Calculated properties

MgTl2SiTe4 [I-42m, #121], -1.5% uniaxial strain along [100] by PET-OMat-S (machine-learned potential) => volume 32.7 Å³/atom
InGa5NPBi4 [Pmm2, #25] by DFT-PBEsol => elastic Debye temperature 207.1 K
Au5Cu [P4/mmm, #123] by DFT (LDA) => formation energy -0.03 eV/atom
xenotime-type gadolinium orthoarsenate, +2.25% shear strain between [110] and [001] by DFT-HSE06 => computed band gap 6.06 eV
Hf2ZrSSe5 [Cm, #8], -2% biaxial strain in the (001) plane by DD-r2SCANH => computed band gap 1.00 eV
BaSrZnF6 [Imm2, #44] by GAM => mean electron effective mass 0.55 m_e
Ag2CrInO4 [C2/m] by DFT-HSE06 (remark: not the ground state) => volume 13.4 Å³/atom
Cu2GaZn3 [P-4m2, #115], on the lattice of Cu2GaAl3 by DFT-PBEsol => density of states within about 0.2 eV of the Fermi level 0.326 states/eV per atom, Drude plasma energy (mean over directions) 8.802 eV, Drude plasma energy (in the basal plane) 8.915 eV, Drude plasma energy (along c) 8.570 eV, resistivity times mean free path, ρλ (mean over directions) 7.556 10⁻¹⁶ Ω m², resistivity times mean free path, ρλ (in the basal plane) 7.393 10⁻¹⁶ Ω m²
BaAu3Ga2 [P6/mmm, #191] by DFT-HSE06 => bulk modulus 66 GPa
stannite Cu2ZnSiTe4 [I-42m], +1.5% uniaxial strain along [110] by DFT-PBEsol (remark: without LO-TO splitting) => highest zone-center phonon frequency 341 cm-1
ordered Sn0.5Ge0.5S [Pm, #6] by DFT (LDA) => formation energy -0.43 eV/atom
Rh2In2Sn [P-3m1] by r2SCAN+SOC => formation energy -0.48 eV/atom
In3Al2AsSb4 [R3m, #160], +2% biaxial strain in the (10-10) plane by DFT-r2SCAN => energy relative to the unstrained cell 7.401 meV/atom, mean in-plane stress, positive in tension 1.838 GPa
La3NOSeS [Cm, #8] by SevenNet-0 (machine-learned potential) => transverse speed of sound in a polycrystal 2.127 km/s, elastic Debye temperature 245.6 K
HfNb2 [Cmmm], on the lattice of TaNb2 by DFT-PBEsol => density of states within about 0.2 eV of the Fermi level 1.410 states/eV per atom
TlSrSCl [R3m, #160] by DFT-HSE06 => computed band gap 3.49 eV
InAl5P4Bi2 [P3m1, #156] by DFT-PBEsol (remark: without LO-TO splitting) => highest zone-center phonon frequency 411 cm-1
GaAl3BP5 [R3m, #160], +1% biaxial strain in the (0001) plane by DFT-r2SCAN (remark: without LO-TO splitting) => highest zone-center phonon frequency 725 cm-1
V3MoS5Se3 [P3m1, #156] by HISS => largest spin moment on one atom 1.278 μB
AlBP2 [R3m, #160], +2% uniaxial strain along [0001], other dimensions held by r2SCANh => computed band gap 1.23 eV
AlLa [Pm-3m, #221] by DFT-r2SCAN => elastic constant C44 52.86 GPa, Poisson's ratio (Hill average) 0.242, longitudinal speed of sound in a polycrystal 4.347 km/s, transverse speed of sound in a polycrystal 2.536 km/s, elastic Debye temperature 277.0 K
NiAs-type aluminium phosphide by MACE-MPA-0 (machine-learned potential) => volume 16.2 Å³/atom
In4GaSb3As2 [R3m, #160] by DFT-HSE06 => volume 31.2 Å³/atom
ZrCo2P2 [P-3m1, #164], +3% uniaxial strain along [11-20] by DFT-PBEsol => volume 13.8 Å³/atom
Pt2PdGa [P4/mmm] by PET-OMat-S (machine-learned potential) => bulk modulus 182 GPa
Zn4O3S [I-42m] by DFT-PBEsol => volume 13.3 Å³/atom
LaYCN2O2 [P3m1, #156] by DFT-HSE06 => volume 15.2 Å³/atom
Au2InAg2Sb [P-4m2, #115] by PET-OMAD-S (machine-learned potential) => shear modulus (Hill average) 7.48 GPa, Young's modulus (Hill average) 21.81 GPa, elastic constant C11 90.36 GPa, elastic constant C12 82.25 GPa, elastic constant C13 80.89 GPa, elastic constant C33 102.0 GPa
BaPdAgZn [R3m, #160] by DFT-r2SCAN => resistivity from phonons at 300 K (in the basal plane) 12.15 μΩ cm, resistivity from phonons at 300 K (along c) 56.27 μΩ cm, electron-phonon coupling constant λ 0.255, electrons' mean free path at 300 K 12.07 nm
TiNbAl [P63/mmc, #194] by rev-vdW-DF2 => elastic constant C33 304.7 GPa, elastic constant C44 60.64 GPa, Poisson's ratio (Hill average) 0.272, longitudinal speed of sound in a polycrystal 6.588 km/s, transverse speed of sound in a polycrystal 3.686 km/s, elastic Debye temperature 477.6 K
Al4Pt2GaGe [P-6m2] by DFT-PBEsol => density of states within about 0.2 eV of the Fermi level 0.262 states/eV per atom
Cs2PdClBr3 [Amm2, #38] by DFT-r2SCAN => computed smallest direct gap 1.730 eV